crystal; symmetry; system; functional; isotropic ¹⁷O HFCC [MHz]; uniaxial hyperfine constant b of the oxygen-17 nucleus (A∥ = a + 2b) [MHz]; eQV_zz/h at the ¹⁷O nucleus [MHz]; local spin population from Voronoi analysis [electrons]
baddeleyite-type hafnium oxide; -; Ba_Hf-Sn_Hf, charge -1, spin 1/2, about C1 symmetry, nucleus: O with 3 Hf at 2.05 to 2.11 Å, 2.61 Å from the atom with the most spin; DD-PBE0 on HSE06 geometries; -7.78; -4.74; -0.69; 0.026
alpha-Al2O3; R-3c; Y on Al's site next to interstitial O, charge +2, spin 1, about C1 symmetry, nucleus: O with 3 Al at 1.80 to 1.89 Å and 1 Y at 2.21 Å, 2.16 Å from the atom with the most spin; DD-PBE0 on HSE06 geometries; -27.0; -18.1; 2.97; 0.207